| Compound | System | Theory | Remark | Optical permittivity along a | Optical permittivity along b | Optical permittivity along c |
|---|---|---|---|---|---|---|
| periodic (101) heterostructure of rutile-structured TiO2 and SnO2 | 3/1 cation-layer stacking, stress-free Pc structure, axes of the ideal rutile cell | DFT (PBEsol) | the same calculation in PBEsol on the r2SCAN+rVV10 structure missed its lab check; the rutile cell can't hold a distortion that may lower it | 6.03 | 6.10 | 7.15 |